Calculated properties

Within PBEsol on HSE06 geometries, the vacancy-Al pair (V_Ga–Al_Ga) in hexagonal gallium(III) nitride (charge -1, spin 1, about C1 symmetry, nucleus: Ga with 4 N at 1.93 to 1.98 Å, 1.93 Å from the atom with the most spin) (remark: the isotropic part lacks core polarization) is found to have an isotropic hf interaction constant a of ⁶⁹Ga of -38.1 MHz and a ⁶⁹Ga anisotropic hyperfine parameter b (A∥ = a + 2b) of 0.54 MHz.